Simulation summary

According to DFT (r2SCAN), tetragonal BaLa2PtO5 (space group P4/mbm) (T/K = 300) has a lattice thermal conductivity κ_L of 2.6 W/(m·K), a lattice contribution to thermal conductivity in the isotopically pure limit of 2.6 W/(m·K), a polycrystalline lattice thermal conductivity (100 nm grain size) of 2.2 W/(m·K), a lattice thermal diffusivity α_L of 1.2 mm²/s, a constant-volume heat capacity of 2.25 MJ/(m³ K) and a mode-heat-capacity-weighted average anharmonic linewidth as a percentage of frequency of 3.0.